| Crystal | Space group | Case | Theory | Remark | Formation enthalpy [eV] |
|---|---|---|---|---|---|
| Hf2ZrTaO8 | Amm2 | neutral Ta interstitial, 24-atom simulation cell, with respect to the elemental phases | DFT (PBEsol) | - | 4.30 |
| C14 zirconium dialuminide | P63/mmc | neutral vacant Al site (site 1 of 2), 36-site supercell, μ_Al at the Al-rich limit | r2SCAN meta-GGA | doubtful: the reference from which the result counts may be unsound | 2.32 |
| ordered Ga1.5Al0.5O3 | R3 | neutral vacant O site (site 2 of 2), 40-atom simulation cell, with respect to the elemental phases | PBE+D3(BJ) | doubtful: it includes the strain energy of another functional's geometry | 4.68 |
| Ag6AlSn | Pmm2 | neutral vacant Ag site (site 3 of 4), 32-atom simulation cell, with respect to the elemental phases | r2SCAN meta-GGA | doubtful: it includes the strain energy of another functional's geometry | 0.73 |
| CoNiSi4 | R-3m | neutral Si-on-Co antisite, 24-atom simulation cell, with respect to the elemental phases | MACE-MPA-0 (machine-learned potential) | - | 3.43 |
| caesium lead bromide | I4/mcm | neutral vacant Br site (6-fold site), 30-atom simulation cell, with respect to the elemental phases | DFT (PBE) | doubtful: it includes the strain energy of another functional's geometry | 3.34 |
| ordered Al0.25In0.5Ga0.25As0.5Sb0.5 | Pmm2 | neutral vacant In site, 32-atom simulation cell, with respect to the elemental phases | PET-MAD-S 1.6 (machine-learned potential) | - | 2.40 |
| Ta3Nb2VN6 | P3 | neutral Nb vacancy (3-fold site), 36-atom cell, from the pure elements | r2SCAN meta-GGA | doubtful: it includes the strain energy of another functional's geometry | 5.09 |
| fcc platinum | - | neutral H interstitial, 27-atom simulation cell, with respect to the elemental phases | DFT (PBEsol) | - | 0.47 |
| Na3SbO3 | I-43m | neutral vacant Na site, 28-atom simulation cell, with respect to the elemental phases | RPBE | doubtful: it includes the strain energy of another functional's geometry | 2.82 |
| Ni4Al3Sn | Im-3m | neutral Sn vacancy, 32-atom cell, from the pure elements | PET-OMat-S (machine-learned potential) | - | 0.97 |
| SnGe3 | P3m1 | neutral Sn-on-Ge antisite (site 5 of 6), 32-atom cell, Ge-rich | r2SCAN meta-GGA | - | -0.34 |
| niobium(IV) carbide | P63/mmc | neutral O interstitial, 36-site supercell, μ_Nb at the Nb-rich limit | r2SCAN meta-GGA | doubtful: it includes the strain energy of another functional's geometry | 0.90 |
| ordered Ga0.2Al0.8P | Cm | neutral vacant Al site (site 3 of 4), 30-atom simulation cell, with respect to the elemental phases | DFT (PBE) | doubtful | 5.07 |
| ZnHgSTe | P3m1 | neutral Te vacancy, 36-atom cell, from the pure elements | DFT (PBEsol) | doubtful: it includes the strain energy of another functional's geometry | 2.05 |
| LuIn2GaO6 | R3 | neutral vacant Ga site, 40-atom simulation cell, with respect to the elemental phases | MACE-MPA-0 (machine-learned potential) | - | 8.56 |
| WNbTe4 | - | neutral vacant Te site (next to 1 Nb and 2 W) in a sheet, 36-atom simulation cell, with respect to the elemental phases | r2SCAN+D3(BJ) | - | 2.28 |
| carbon | R-3m | neutral lattice vacancy (site 2 of 2), 36-atom simulation cell, with respect to the elemental phases | rev-vdW-DF2 | - | 7.83 |
| CsOs2O6 | Fd-3m | neutral Cs interstitial, 36-atom simulation cell, with respect to the elemental phases | SevenNet-0 (machine-learned potential) | doubtful | -0.25 |
| K2PdH4 | I4/mmm | neutral vacant K site, 35-atom simulation cell, with respect to the elemental phases | PET-OMat-S (machine-learned potential) | - | 0.91 |
| ordered CdS0.5Se0.5 | P-4m2 | neutral vacant Se site, 32-atom simulation cell, with respect to the elemental phases | r2SCAN+rVV10 | - | 3.07 |
| Ti2Ta2NbVC6 | Amm2 | neutral vacant C site (site 3 of 6), 24-atom simulation cell, with respect to the elemental phases | DFT (PBEsol) | doubtful: it relaxed to a cell whose proportions differ from the given one's by over 8% | 0.49 |
| lithium hydride | Fm-3m | neutral vacant H site, 54-site supercell, μ_Li at the Li-rich limit | DFT (PBEsol) | - | 0.57 |
| RuRh | R-3m | neutral O interstitial, 32-site supercell, μ_Rh at the Rh-rich limit | DFT (PBEsol) | - | 1.44 |
| ordered AlP0.6As0.4 | Cm | neutral vacant Al site (site 2 of 5), 30-atom simulation cell, with respect to the elemental phases | DFT (PBEsol) | doubtful | 3.95 |
| ordered ZnS0.5Se0.5 | R3m | neutral vacant Se site, 28-atom simulation cell, with respect to the elemental phases | DFT (PBEsol) | - | 3.10 |
| Ga3PAsSb | Imm2 | neutral vacant As site, 30-atom simulation cell, with respect to the elemental phases | DFT-LDA | doubtful: it includes the strain energy of another functional's geometry | 3.33 |
| copper zinc tin sulphide | I-42m | neutral vacant S site, 32-atom simulation cell, with respect to the elemental phases | MACE-MPA-0+D3(BJ) (machine-learned potential) | - | 2.08 |
| Ta2W2MoN5 | P3m1 | neutral vacant N site (site 4 of 5), 40-atom simulation cell, with respect to the elemental phases | DFT (PBEsol) | - | 2.02 |
| InGa3Al2P6 | Pmm2 | neutral In-on-Ga antisite (site 2 of 2), 24-atom simulation cell, with respect to the elemental phases | DFT (PBEsol) | - | 0.42 |
| Ti2CuAl | P4/mmm | neutral Cu-on-Ti antisite (next to 8 Al and 4 Ti), 32-atom simulation cell, with respect to the elemental phases | r2SCAN meta-GGA | doubtful: it includes the strain energy of another functional's geometry | 0.74 |
| In5NAs4 | Cm | neutral In interstitial, 30-atom simulation cell, with respect to the elemental phases | DFT (PBE) | doubtful: a reported test of magnetic order or of stability may not show what is said of it | -0.32 |